hybrid DFT (HSE06) predicts that Mg3CdSn2O8 [Pm] has a volume of 11.6 Å³ per atom.
DFT (r2SCAN) gives Sn4Se4S [Cm, no. 8] a volume of 27.0 Å³ per atom.
hybrid DFT (HSE06) predicts that TlRb2Br3 [Immm, no. 71] has a volume of 41.0 Å³ per atom.
PET-OMat-S (machine-learned potential) predicts that Al2InAs3 [Pmn2_1, no. 31] has a volume of 25.4 Å³ per atom.